Relaxed structures from a DFT study of the aqueous equilibrium [Co(C2H3N3)2(H2O)4]²⁺ ⇌ [Co(C2H2N3)(C2H3N3)(H2O)4]⁺ + H⁺; ligand, in any protonation state: 1,2,4-triazole

They can include metastable forms and fragments. Learned potentials proposed many of the starting structures.

A dissolved species (4 C, 1 Co, 13 H, 6 N and 4 O atoms, charge +1, quartet), relaxed in B3LYP-D4 in a continuum of water:
28
pbc="F F F"
Co 0.216 -0.148 -0.848
C -3.628 0.501 0.622
N -3.041 0.327 1.838
C -1.732 0.085 1.596
N -1.533 0.111 0.296
N -2.727 0.374 -0.323
H -4.686 0.712 0.48
H -0.979 -0.098 2.359
C 2.993 0.711 2.032
N 2.805 -0.535 2.526
C 1.895 -1.046 1.679
N 1.548 -0.178 0.724
N 2.261 0.965 0.951
H 3.674 1.444 2.466
H 1.476 -2.05 1.742
O -0.134 -2.286 -0.759
O -1.137 0.076 -2.52
O 0.71 1.983 -0.965
O 1.775 -0.577 -2.295
H -3.496 0.371 2.75
H 0.501 -2.821 -1.262
H -1.009 -2.568 -1.072
H -0.945 0.83 -3.1
H -1.993 0.284 -2.078
H 1.122 2.248 -1.802
H 1.447 1.955 -0.292
H 2.61 -0.836 -1.872
H 2.006 0.167 -2.874

A dissolved species (4 C, 1 Co, 11 H, 6 N and 3 O atoms, charge +1, quartet), relaxed in B3LYP-D4 in a continuum of water:
25
pbc="F F F"
Co 0.223 -0.068 0.656
C 3.401 1.446 -1.366
N 3.857 0.169 -1.405
C 2.893 -0.502 -0.762
N 1.905 0.307 -0.35
N 2.236 1.572 -0.743
H 3.93 2.296 -1.799
H 2.888 -1.576 -0.58
C -3.182 -1.691 -0.91
N -3.49 -0.413 -1.267
C -2.47 0.361 -0.837
N -1.581 -0.412 -0.245
N -2.028 -1.711 -0.29
H -3.814 -2.552 -1.119
H -2.404 1.438 -0.963
O -0.142 2.119 0.32
O 0.388 -2.159 0.964
O 0.162 0.375 2.664
H -4.325 -0.099 -1.763
H 0.74 2.319 -0.094
H -0.192 2.667 1.118
H 0.503 -2.462 1.879
H -0.485 -2.499 0.665
H 0.339 1.283 2.958
H 0.649 -0.209 3.269

A dissolved species (4 C, 1 Co, 13 H, 6 N and 4 O atoms, charge +1, quartet), relaxed in B3LYP-D4 in a continuum of water:
28
pbc="F F F"
Co -0.254 0.065 0.012
C 1.454 2.272 -3.141
N 0.243 2.89 -3.185
C -0.507 2.32 -2.211
N 0.211 1.4 -1.605
N 1.451 1.368 -2.191
H 2.284 2.509 -3.804
H -1.535 2.589 -1.98
C -0.095 -2.037 3.629
N -0.574 -3.083 2.903
C -0.707 -2.631 1.633
N -0.328 -1.373 1.588
N 0.06 -0.994 2.848
H 0.12 -2.081 4.695
H -1.069 -3.226 0.797
O -2.087 0.737 0.201
O 1.834 -0.611 -0.375
O -0.792 -1.472 -1.503
O 0.646 1.349 1.592
H -0.044 3.634 -3.821
H -0.79 -4.019 3.245
H -2.352 0.781 1.131
H 2.113 0.017 -1.083
H 2.434 -0.454 0.37
H -0.606 -1.183 -2.41
H -1.747 -1.647 -1.49
H 0.539 0.752 2.37
H 0.099 2.127 1.782

A dissolved species (4 C, 1 Co, 9 H, 6 N and 2 O atoms, charge +1, quartet), relaxed in B3LYP-D4 in a continuum of water:
22
pbc="F F F"
Co 0.756 0.231 0.884
C 1.633 -1.087 -2.864
N 0.878 -2.174 -2.539
C 0.444 -1.973 -1.276
N 0.914 -0.817 -0.853
N 1.667 -0.253 -1.854
H 2.124 -0.953 -3.826
H -0.188 -2.657 -0.714
C -2.284 0.119 0.526
N -1.211 0.669 1.173
C -1.75 1.525 2.043
N -3.076 1.476 1.909
N -3.437 0.592 0.953
H -2.194 -0.628 -0.261
H -1.222 2.164 2.748
O 1.453 -0.368 2.526
O 1.695 1.862 -0.009
H 0.678 -2.981 -3.13
H -3.776 2.009 2.427
H 2.407 -0.535 2.53
H 2.441 2.27 0.46
H 2.05 1.508 -0.853

A dissolved species with 12 outer waters (4 C, 1 Co, 37 H, 6 N and 16 O atoms, charge +1, quartet), relaxed in B3LYP-D4 in a continuum of water:
64
pbc="F F F"
Co 0.393 -0.623 -0.017
C -2.104 -0.529 3.394
N -1.065 0.213 3.859
C -0.251 0.405 2.802
N -0.759 -0.19 1.74
N -1.938 -0.776 2.114
H -2.942 -0.862 4.004
H 0.683 0.96 2.843
C 3.614 -0.053 2.455
N 3.094 -1.077 3.173
C 2.148 -1.561 2.348
N 2.079 -0.884 1.202
N 3.034 0.096 1.269
H 4.422 0.59 2.805
H 1.484 -2.391 2.587
O -0.177 -2.718 0.149
O -1.265 -0.422 -1.338
O 0.953 1.501 -0.046
O 1.578 -0.967 -1.806
H -0.824 0.474 4.843
H 0.32 -3.245 -0.522
H -1.126 -2.841 -0.043
H -1.566 0.516 -1.506
H -2.036 -0.935 -0.995
H 1.297 1.89 -0.893
H 1.74 1.471 0.536
H 2.44 -0.465 -1.76
H 1.141 -0.704 -2.636
O 1.56 -3.731 -1.702
H 1.215 -4.106 -2.527
H 1.7 -2.775 -1.891
O -2.964 0.178 -5.055
H -3.497 -0.566 -5.372
H -2.145 -0.231 -4.687
O -0.628 -0.856 -3.92
H -0.434 -1.772 -4.169
H -0.913 -0.873 -2.972
O -1.92 2.082 -1.905
H -2.845 2.105 -2.251
H -1.876 2.557 -1.044
O -4.269 1.805 -3.256
H -4.937 1.277 -2.793
H -3.85 1.181 -3.901
O 0.072 0.626 6.329
H 0.935 0.169 6.16
H 0.308 1.529 6.59
O 3.789 0.503 -1.419
H 3.349 1.319 -1.739
H 3.63 0.496 -0.441
O 2.443 -0.701 5.853
H 2.486 -1.548 6.322
H 2.723 -0.905 4.918
O -0.021 1.92 -3.903
H -0.713 2.056 -3.214
H -0.052 0.957 -4.069
O -2.942 -2.098 -0.044
H -2.766 -1.656 0.834
H -3.891 -2.283 -0.086
O 2.046 2.517 -2.301
H 1.341 2.314 -2.977
H 2.157 3.48 -2.31
O -1.257 3.047 0.594
H -1.759 2.604 1.295
H -0.442 2.503 0.489
